Computed values

- Li₆TlPb [R-3m]: r²SCAN+rVV10 magnetic moment 0.00 μB per atom
- ordered MgTe₀.₂₅Se₀.₇₅(010) [Pmn2₁]: r²SCAN+rVV10 surface energy 0.53 J/m²
- La₂IrO₆ [P2₁/c], neutral oxygen vacancy, O-rich growth conditions: r2SCAN formation energy 2.71 eV
- ordered Bi₂Se₀.₅S₂.₅ [C2/m], lithium interstitial: a hydrogen-like model (on r²SCAN+rVV10's band mass) (remark: a hydrogen-like estimate) defect's donor level, below the conduction-band bottom 0.00 eV, defect's deepest level, from the nearer band edge 0.00 eV
- zinc cyanamide [R-3m]: HSE06 computed least direct gap 4.81 eV
- ordered Hf₀.₅Ti₂.₅N₂ [C2/m]: r²SCAN+rVV10 shear modulus 128 GPa, Young's modulus 322 GPa
- SrMg₂₄Zn₄Ni₃O₃₂ [I4/mmm]: r²SCAN+U bulk modulus 168 GPa
- Cs2CaH4 [I4/mmm]: r²SCAN+rVV10 density 3.24 g/cm³, energy above competing phases -3 meV/atom, cohesive energy 2.35 eV/atom
- Cu₂Ta₄O₁₁ [C2/c]: r2SCAN volume 12.3 Å³ per atom
- InNb₃O₉ [P2₁/c]: r2SCAN density 5.29 g/cm³, energy above competing phases 89 meV/atom, cohesive energy 6.26 eV/atom
- BaZnIn [C2/m]: r2SCAN formation energy -0.41 eV per atom
- Mo₃Al₂Si₄ [C2]: PBEsol shear modulus 143 GPa, Young's modulus 347 GPa